According to HSE06+D3(BJ), CH7P7Se4 (No. 7) (remark: doubtful: it includes the strain energy of another functional's geometry) has an energy of formation of 0.2 eV per atom.
According to rMS-RPBEl, Li4Zn3 (No. 166) (initial space group R-3m) (remark: doubtful: it includes the strain energy of another functional's geometry) has an energy of formation of -0.1 eV per atom.
At the r2SCAN level, Hf3Zr3CoSb2 (P-62m) shows an energy of formation of -0.6 eV per atom.
According to LDA, HfS2O6 (No. 164) has an energy of formation of -2.3 eV per atom.
At the HSE06 level, SrLa2Cu3Ag3 (No. 189) (remark: doubtful: it includes the strain energy of another functional's geometry) shows an energy of formation of -0.2 eV per atom.
According to LDA, Li2CdSn (No. 216) has an energy of formation of -0.4 eV per atom.
According to SevenNet-l3i5 (machine-learned potential), MoCrPt6 (P4/mmm) has an energy of formation of -0.2 eV per atom.
At the MACE-MPA-0 (machine-learned potential) level, Ca5Al4Sn (No. 123) shows an energy of formation of -0.3 eV per atom.
According to HSE06, BaNiSn3 (No. 107) (remark: doubtful: it includes the strain energy of another functional's geometry) has an energy of formation of -0.5 eV per atom.
According to HSE06, MgLa2FeO6 (No. 148) (remark: doubtful: it includes the strain energy of another functional's geometry) has an energy of formation of -2.8 eV per atom.
At the optB88-vdW level, ZrMn2P2 (I4/mmm) (remark: doubtful: it includes the strain energy of another functional's geometry) shows an energy of formation of -0.8 eV per atom.
At the PBEsol level, WTiSi3C5 (P3m1) shows an energy of formation of 0.1 eV per atom.